Calculated properties

Compound  Space group  Functional  Remark  Result
ScTiN2  R-3m  r²SCAN, from the optical spectrum  -  plasma frequency of the Drude term 5.74 eV
YSbF6  Pm  DFT (r2SCAN)  without LO-TO splitting  highest optical phonon frequency at Γ 469 cm-1
CsTa(BO₃)₂  R3̄m, rhombohedral  DFT (r2SCAN)  -  slope of wavenumber versus pressure for the highest mode at the Brillouin zone centre 6.93 cm⁻¹ per GPa; Grüneisen constant of the highest-wavenumber vibration at the Brillouin zone centre 0.21; pressure coefficient of the highest-frequency Raman mode 6.93 cm⁻¹ per GPa; γ_min for Γ-point modes with ω > 50 cm⁻¹ -0.14; hydrostatic bulk modulus 37 GPa; maximum zone-center phonon frequency without the nonanalytic correction 1232 cm-1
Na₂ZnGeS₄  I4̄, tetragonal  DD-RSH-CAM with spin-orbit coupling  -  theoretical minimum direct energy gap less the fundamental gap with the dielectric-dependent range-separated hybrid DD-RSH-CAM 0.00 eV
weberite-type Ho₃TaO₇  -  DFT (r2SCAN)  -  heat of formation -3.76 eV atom⁻¹
vacancy-ordered double perovskite Cs₂HfCl₆  -  r²SCAN+rVV10  -  maximum zone-center phonon frequency without the nonanalytic correction 330 cm-1; position of the strongest Raman peak between 120 and 400 cm⁻¹ 168 cm-1; Raman scattering efficiency of the strongest peak in the 120–400 cm⁻¹ range 209.2 10⁻⁹ per cm and steradian; differential Raman cross-section per unit volume summed over all non-LO lines between 120 and 400 cm⁻¹ 308.1 10⁻⁹ per cm and steradian; fraction of the full spectrum's integrated Raman intensity due to the strongest line from 120 to 400 cm⁻¹ 63 %
NaAu3S2  R-3m  DFT (r2SCAN)  without LO-TO splitting  highest optical phonon frequency at Γ 352 cm-1
NiSiTe  F-43m  DFT (PBEsol)  -  heat of formation 0.01 eV atom⁻¹
LiBaCl3  Imma  DFT (r2SCAN)  -  mean atomic volume 23.9 Å³ per atom
Rb₃Mg₂H₇  I4/mmm, tetragonal  r²SCAN+rVV10  -  net magnetization 0.00 μB/atom
Mg₂NbB₄  Immm, orthorhombic  DFT (r2SCAN)  -  mean atomic volume 10.6 Å³ per atom
stibioclaudetite (SbAsO₃)  P2₁/c, monoclinic  hybrid DFT (HSE06)  -  theoretical energy gap 4.54 eV